First-principles data

According to ωB97X-D3(BJ), gaseous SiBr(OMe)⁺ (doublet, cation of: bromo(methoxo)silicon) has a vibrational zero-point energy of 1.198 eV, a harmonic frequency of the softest vibrational mode of 55 cm-1 and a highest harmonic frequency of 3221 cm-1.
At the PBE0-D3(BJ)//ωB97X-D3(BJ) level, the gas-phase dissociative ionization e⁻ + c-C3F6 → C3F5 (SMILES F[C]1C(F)(F)C1(F)F) + F⁺ + 2 e⁻ (parent molecule: hexafluorocyclopropane) shows a reaction threshold energy from thermochemistry at 0 K of 22.27 eV.
At the r2SCAN level, an In atom (with a share of the trapped electrons; neighbours O at 2.12, 2.18, 2.19 and 2.27 Å; nearest metal Ga at 2.69 Å; 5.23 Å from the defect) at interstitial H (charge -1; as a hydroxyl; nearest metals Ga at 2.4 Å, Zn at 2.7 Å, In at 2.7 Å, Ga at 2.9 Å and Ga at 3.0 Å) in amorphous InGaZnO₄ (a-InGaZnO₄) (remark: a learned potential made the glass; metals trap two of the electrons, and in HSE06 such forms are almost never as stable as charge +1; includes a lasting rearrangement of the glass) shows a number of s electrons gained within the atom's sphere on introducing the defect of 0.08.
At the B3LYP-D4/C-PCM level, the third transition state in the aqueous cleavage of the Sn-O bond of Sn(CH3)(OH)2-OSn(OH)2CH3 (a cluster model of a tin-oxo resist) by HF (3 further explicit waters, etchant at 1 mol/L, a path on which the metal first binds the new group; at this point: 3 H transfers) shows a r(Sn–O_leaving) of 2.233 Å and an imaginary frequency (absolute value) of 544 cm-1.
At the PBE0-D3(BJ) on r2SCAN+rVV10 geometries level, the reaction Ca-O + H2O → Ca-OH + H-O of one molecule with one Ca-O bond in non-crystalline CaMgSi₂O₆ (at one 2.56 Å bond picked as typical, with the attacked Ca bonded to 7 O, and the leaving O to 1 Si, 1 Mg and 2 Ca at angles of 92°, 93° and 96° to the bond) (remark: the same calculation in r2SCAN+rVV10 missed its lab check on reaction energies; a learned potential made the glass; other bonds change too; the search is unsure in glasses with a metal; the molecule falls apart with no barrier) shows an overall reaction energy from the free gas molecule and guest-free glass to the product (negative if downhill) of 0.26 eV.
At the RPBE//rev-vdW-DF2 level, the Al(CH₃)₃F + RhF₅ → Al(CH₃)₂F + Rh(CH₃)F₅ reaction with all species adsorbed on Al/Rh-terminated RhAl(110) (remark: only an estimate, as no saddle converged; further bonds break past the saddle) shows an E_a relative to separately adsorbed reactants of 1.72 eV.
At the r2SCAN + Landauer transport level, fcc-Cu(111)/Si/fcc-Cu(111) with an interfacial Si areal density of 12 nm⁻² (listed from the bottom up, close-packed rows parallel, the two leads twinned) (remark: this method missed its lab check on sharp joins of pure metals; an idealized interface; a lower structure may exist) shows a specific resistance of 0.410 fΩ m², a mean electron reflectivity of 31.4 % and a Landauer conductance per unit cross-sectional area of 0.7653 ×10¹⁵ S/m².
According to r2SCAN+rVV10, a shorted capacitor of tetragonal (P4mm) BaTiO3 (001) between Pt(001) electrodes (16 cation planes thick, ending in TiO2 below and BaO above, fcc Pt strained to fit the film, abrupt single-domain model, polarized toward the top interface) (remark: not checked against measurements) has a P_⊥(mid-film)/P_⊥(bulk) of 114 %.
At the rev-vdW-DF2//r2SCAN+rVV10 level, the ligand transfer O* + CCl4 → O-CCl3* + Cl*, which hands Cl to a top Zn atom (originally bonded to 3 O) on clean (101̄0) facet of wurtzite-structure ZnO (1.34 nm² slab cell) (remark: not checked against measurements; other bonds change too) shows a reverse reaction barrier of 3.09 eV.
At the PBEsol level, YAgSb₂ (#129) (geometry optimized at the r²SCAN level) shows an average carrier speed at the Fermi level of 9.65 ×10⁵ m/s.
At the r2SCAN level, an In atom (bonded to 6 O; 3.56 Å from the defect) at an O vacancy holding one H (charge -1; as H on metal; the missing O was bonded to 3 In and 1 Zn; nearest metals Zn at 1.9 Å, In at 2.2 Å, In at 2.6 Å, In at 3.1 Å and Zn at 3.7 Å) in amorphous phase of In-Ga-Zn-O with 1:1:2 cation stoichiometry (remark: such values missed their lab check, which had only other elements; a learned potential made the glass; metals trap two of the electrons, and in HSE06 such forms are almost never as stable as charge +1; includes a lasting rearrangement of the glass) shows a C_Q(¹¹⁵In) of 126 MHz and an EFG asymmetry parameter η of 0.51.
At the r2SCAN with HSE06 band edges level, Ge-site Pd in zincblende Ge₀.₅Si₀.₅ shows a zero-phonon line for hole capture in charge state -1 of 0.70 eV.
According to RPBE on rescaled rev-vdW-DF2 geometries, migration of the H atom from a deeper site toward the Si-terminated (011) surface of IrSi (axes b < a < c, the most weakly bound atom of an adsorbed layer of 10.2 H atoms/nm² (8 per cell), with the others left on the surface, from its most stable site up to 2.15 Å deep to that on the surface) (remark: not checked against measurements) has an overall activation energy (no ZPE) of 0.11 eV.
At the r2SCAN+rVV10 level, one Pd atom on free-standing monolayer h-BN with a four-atom hole (one N and its three neighbours) whose 6 rim atoms each carry one H (remark: this method missed its lab check) shows an E_ads at the most favorable site, referenced to the isolated atom, positive for binding of 1.37 eV, an energy at the top of the pass-through barrier, relative to the atom far from the sheet of -0.87 eV, an energy relative to bulk Pd at its deepest site of 3.07 eV, an E_TS for penetration vs. bulk Pd of 3.57 eV, a ΔE at the most stable site, relative to an adatom on the defect-free sheet of -0.07 eV and a transition-state energy for passing through the sheet, relative to an adatom on the pristine sheet of 0.43 eV.
According to HSE06 on r2SCAN geometries, an In atom (bonded to 5 O at 2.06 to 2.36 Å) in amorphous In-Ga-Zn oxide (In:Ga:Zn = 1:3:2) (defect-free, quenched sample 4) (remark: such values missed their lab check, which had only other elements; a learned potential made the glass) has a C_Q(¹¹⁵In) of -294 MHz.
According to rev-vdW-DF2 on r2SCAN+rVV10 geometries, the reaction Si-H + HBr → Si-Br + H2 of one molecule with one Si-H bond in hydrogenated amorphous SiCN with 39 atomic percent hydrogen (simulated as Si₃₆N₂₂C₂₈H₅₄) (one site selected as typical, initial bond length 1.47 Å, attacked Si linked to 1 H and 3 N, leaving-group H to 1 Si) (remark: barely checked against measurements; the glass is a bond-switching model; probably about 0.2 eV too low, to judge by coupled cluster on molecules) has an E_TS (vs. free gas + empty glass) of 0.86 eV and an E_act with respect to the molecule's most favorable state next to the bond of 1.40 eV.